Simulation summary

SOGGA gives a (11-20)-oriented surface of CoNiCu$_3$ (R3m, No. 160) (film 7.4 angstroms in thickness) a magnetic moment of 0.39 Bohr magnetons per atom.
HSE06 predicts that alpha-BaHfP$_2$O$_8$ has a calculated maximum gap around the Fermi energy of 6.744 eV and a calculated energy gap between occupied and unoccupied states of 6.744 eV.
PET-OMat-S (machine-learned potential) gives ordered Ta$_{0.5}$Nb$_{0.5}$Au (Cmm2, No. 35) a formation enthalpy of -0.12 eV/atom.
GW (G₀W₀@r2SCAN) predicts that FeAs$_2$O (Pmc2$_1$, No. 26) (remark: doubtful: the step to a band edge, which was taken from another method's bands, may not hold here) has a calculated maximum gap around the Fermi energy of 0.611 eV.
HSE06 predicts that a (11-20)-oriented surface of lithium peroxide (LiO) (P-6m2, No. 187) (film 7.8 angstroms in thickness) has a mean nearest-neighbor separation of 1.711 Å, a film thickness (nucleus to nucleus) of 6.053 Å and a minimum nearest-neighbour distance of 1.477 Å.
LDA gives Mg$_2$In$_9$Sn (P4/mmm, No. 123) a N(E) within ~0.4 eV of E$_F$ of 0.438 states/eV per atom.
HSE06 gives As substituting for Si (next to 1 C) in Si3C (P-3m1) (4.17% As) a N(E) within ~0.4 eV of E$_F$ of 0.132 states/eV per atom.
PBEsol gives Pd7SnP2 (Fmmm) (remark: doubtful: it relaxed to a cell whose proportions differ from the given one's by over 8%) a N(E) within ~0.2 eV of E$_F$ of 0.458 states/eV per atom.
PBEsol gives a Bi-for-Ge substitution (Bi$_{\mathrm{Ge}}$) in SrCu$_2$GeSe$_4$ (Ama2, No. 40) (site fraction 1/4) a substitution energy E$_{sub}$ of 1.00 eV.
r2SCAN+D3(BJ) gives Zr$_2$TiSnS$_2$Se$_6$ (P1, No. 1) a calculated band gap of 0.00 eV.
PBEsol predicts that Na3LiCu2As2 (Pm) has a θ$_D$ from the mean sound velocity of 278.6 K and a m$_h$* (harmonic average over directions) of 0.468 m_0.
r2SCAN+rVV10 predicts that ordered Hf$_{0.5}$Ti$_{0.5}$Cr$_3$C$_2$N$_2$ (P-1, No. 2) has a N(E) within ~0.4 eV of E$_F$ of 0.488 states/eV per atom.